Computed values

[r2SCAN+rVV10] Sc₆O (P3̄1m): formation energy from the elements = -0.92 eV atom⁻¹
[r2SCAN] Ba₂V₂O₇ (P1̄): D_calc = 4.50 g cm⁻³, formation energy ΔEcp relative to the most competing phases = -19 meV/atom, E_coh = 6.08 eV atom⁻¹
[r2SCAN+U] SrV₂O₅ (Pmmn): calculated EP at the smallest direct gap = 0.00 eV, calculated absorption onset offset E_onset − Eg = 0.09 eV, birefringence at 589 nm = 0.284, refractive index at 589 nm = 2.30
[r2SCAN] TiV₆Ge (Pm3̄), (210) facet: E_vac − EF = 3.84 eV
[r2SCAN+rVV10] MoB₂ (P6₃/mmc): shear modulus = 236 GPa, elastic modulus (E) = 560 GPa; vs expt.: MoB2 (phase not stated): Young's modulus = 569 GPa
[r2SCAN] Fe₆Ga₂B (P6̄2m): formation energy from the elements = -0.14 eV atom⁻¹
[r2SCAN] Sr₄Pd₅Zn₃ (P6̄m2), (0001) facet: specific surface energy = 0.81 J/m^2
[PBEsol] HfAu (Pm3̄m): cell volume per atom = 18.9 A^3/atom
[Boltzmann equation in the hybrid HSE06] FeCrTeO6 (P42nm): fractional contribution of the wave-like channel to κph at T = 300 K (BTE, HSE06 force constants) = 1.36 %, mean frequency-normalised phonon linewidth at 300 K from HSE06 Boltzmann transport = 0.87 %
[r2SCAN+U] FeVSbO₆ (P4₂nm): cell volume per atom = 10.6 A^3/atom
[r2SCAN, at 300 K with vibrations] TmTa₂N₄ (Cmcm): r2SCAN volume at 300 K including vibrational effects = 11.57 A^3/atom
[r2SCAN] Sr₂NiSi (Pmmn): cell volume per atom = 26.9 A^3/atom
[r2SCAN+rVV10] TlCaAsO₄·6H₂O (Pmn2₁): cell volume per atom = 10.5 A^3/atom
[r2SCAN] HgZn3S4 (Pmn21): D_calc = 5.19 g cm⁻³, formation energy ΔEcp relative to the most competing phases = 16 meV/atom, E_coh = 2.87 eV atom⁻¹
[r2SCANh] Cu₂BeGeS₄ (I4̄2m): cell volume per atom = 17.1 A^3/atom
[r2SCAN] Th₄Ni₂C₅ (Pmmm): D_calc = 10.51 g cm⁻³, formation energy ΔEcp relative to the most competing phases = 55 meV/atom, E_coh = 6.83 eV atom⁻¹, DOS(EF) = 0.78 per eV per atom